First-principles data

[DFT (r2SCAN)] CsCaBr2Cl (Cmmm): max. Γ phonon freq. (computed cell) = 259.1 1/cm, ΔH_mix relative to CsCaCl3 (P4/mbm) and CsCaBr3 (P4/mbm) = 1.571 meV per atom
[LDA+U] GaVO4 (gallium vanadate) (F-43m): Voigt-Reuss-Hill Poisson ratio ν_VRH = 0.416, longitudinal wave speed cL in a polycrystal = 7.338 km s⁻¹, polycrystalline shear wave velocity = 2.788 km s⁻¹, elastic Debye temperature θD = 336.8 K